Computed values

At the PBEsol on HSE06 geometries level, the Zn–Zn complex (Zn(Ga)–Zn(Ga)) in GaN (charge -1, spin 1/2, about Cs symmetry, nucleus: Ga with 4 N at 1.93 to 1.96 Å, 4.91 Å from the atom with the most spin, mean of 2 alike) (remark: the isotropic part lacks core polarization) shows an isotropic hyperfine parameter a(⁶⁹Ga) of -9.66 MHz and a dipolar hyperfine coupling T(⁶⁹Ga) (A∥ = A_iso + 2T) of 2.60 MHz.